{"compound": "BaGaLiMgN4Si", "space_group": "I-4, tetragonal", "method": "r²SCAN", "shear modulus μ [GPa]": 70, "Young's modulus [GPa]": 174}
{"compound": "MnP-type GePt", "space_group": "Pnma, orthorhombic", "method": "r²SCAN", "shear modulus μ [GPa]": 63, "Young's modulus [GPa]": 167}
{"compound": "Au5IrRb6Sb4", "space_group": "P2/m, monoclinic", "method": "r²SCAN+rVV10", "shear modulus μ [GPa]": 7, "Young's modulus [GPa]": 20}
{"compound": "AsRuSb", "space_group": "Pmn21, orthorhombic", "method": "r²SCAN", "shear modulus μ [GPa]": 100, "Young's modulus [GPa]": 243}
{"compound": "CaPbCdF6", "space_group": "P3m1", "method": "r²SCAN+rVV10", "shear modulus μ [GPa]": 30, "Young's modulus [GPa]": 82}
{"compound": "Cu2O4W", "space_group": "C2/c, monoclinic", "method": "r²SCAN", "shear modulus μ [GPa]": 33, "Young's modulus [GPa]": 88}
{"compound": "C2MoTi", "space_group": "I41/amd, tetragonal", "method": "r²SCAN", "shear modulus μ [GPa]": 206, "Young's modulus [GPa]": 507}
{"compound": "Ga5In7O18", "space_group": "Cm, monoclinic", "method": "r²SCAN", "shear modulus μ [GPa]": 56, "Young's modulus [GPa]": 148}
{"compound": "O12STe3", "space_group": "P-1, triclinic", "method": "r²SCAN+D4", "shear modulus μ [GPa]": 52, "Young's modulus [GPa]": 117}
{"compound": "GeSSe", "space_group": "P21/c, monoclinic", "method": "r²SCAN+rVV10", "shear modulus μ [GPa]": 10, "Young's modulus [GPa]": 24}
{"compound": "GeO4Si", "space_group": "P3121, trigonal", "method": "r²SCAN+rVV10", "shear modulus μ [GPa]": 35, "Young's modulus [GPa]": 84}
{"compound": "CoIr14Ga15Al", "space_group": "R3m", "method": "r²SCAN", "shear modulus μ [GPa]": 83, "Young's modulus [GPa]": 222}
{"compound": "As3KSc4Te2", "space_group": "R-3m, rhombohedral", "method": "r²SCAN", "shear modulus μ [GPa]": 38, "Young's modulus [GPa]": 94}
{"compound": "BaIr4Sb12", "space_group": "Im-3", "method": "r²SCAN", "shear modulus μ [GPa]": 47, "Young's modulus [GPa]": 122}
{"compound": "S4Sc2Sn", "space_group": "Cmcm, orthorhombic", "method": "r²SCAN", "shear modulus μ [GPa]": 33, "Young's modulus [GPa]": 85}
{"compound": "Mo4Re3Si22W4", "space_group": "Cm, monoclinic", "method": "r²SCAN", "shear modulus μ [GPa]": 182, "Young's modulus [GPa]": 432}
{"compound": "Be2O4Sn", "space_group": "R-3, rhombohedral", "method": "r²SCAN", "shear modulus μ [GPa]": 60, "Young's modulus [GPa]": 158}
{"compound": "Ba3CaMg2Sn3", "space_group": "P4/nmm", "method": "r²SCAN", "shear modulus μ [GPa]": 20, "Young's modulus [GPa]": 50}
{"compound": "Mn4O19Rh6", "space_group": "P-1, triclinic", "method": "r²SCAN", "shear modulus μ [GPa]": 111, "Young's modulus [GPa]": 286}
{"compound": "Au2Ca6Si9", "space_group": "Fmm2, orthorhombic", "method": "r²SCAN", "shear modulus μ [GPa]": 45, "Young's modulus [GPa]": 110}
{"compound": "GeO2", "space_group": "I4/m, tetragonal", "method": "GGA-PBEsol", "shear modulus μ [GPa]": 55, "Young's modulus [GPa]": 145, "lab value": "GeO2 (amorphous): shear modulus 18 GPa; GeO2 (amorphous, vitreous): Young's modulus 43.3 GPa (298 K)"}
{"compound": "As3Ga4Sb", "space_group": "P3m1, trigonal", "method": "r²SCAN+rVV10", "shear modulus μ [GPa]": 42, "Young's modulus [GPa]": 105}
{"compound": "CdHg3Se4", "space_group": "Pmn21, orthorhombic", "method": "r²SCAN+rVV10", "shear modulus μ [GPa]": 12, "Young's modulus [GPa]": 35}
{"compound": "AlBi2Mn4Sb2", "space_group": "P42/m, tetragonal", "method": "r²SCAN", "shear modulus μ [GPa]": 17, "Young's modulus [GPa]": 46}
{"compound": "B4GeO7", "space_group": "P-1, triclinic", "method": "r²SCAN", "shear modulus μ [GPa]": 12, "Young's modulus [GPa]": 29}
{"compound": "GeSe", "space_group": "P213, cubic", "method": "r²SCAN+rVV10", "shear modulus μ [GPa]": 21, "Young's modulus [GPa]": 45}
{"compound": "Ca3N2", "space_group": "P-1", "method": "r²SCAN", "shear modulus μ [GPa]": 38, "Young's modulus [GPa]": 96}
{"compound": "Ta7V12WS38", "space_group": "P3", "method": "r²SCAN", "shear modulus μ [GPa]": 29, "Young's modulus [GPa]": 70}
{"compound": "O2Ti", "space_group": "P21/m, monoclinic", "method": "r²SCAN", "shear modulus μ [GPa]": 41, "Young's modulus [GPa]": 100, "lab value": "O2Ti (rutile, P42/mnm): shear modulus 111.5 GPa (polycrystal, 298 K), Young's modulus 290 GPa"}
{"compound": "Ni3O7Zn", "space_group": "R-3, rhombohedral", "method": "r²SCAN+U", "shear modulus μ [GPa]": 50, "Young's modulus [GPa]": 131}
{"compound": "Au3Hf", "space_group": "I4/mmm, tetragonal", "method": "r²SCAN", "shear modulus μ [GPa]": 42, "Young's modulus [GPa]": 117}
{"compound": "BeMgNaScSe5Zn", "space_group": "P1, triclinic", "method": "r²SCAN", "shear modulus μ [GPa]": 33, "Young's modulus [GPa]": 82}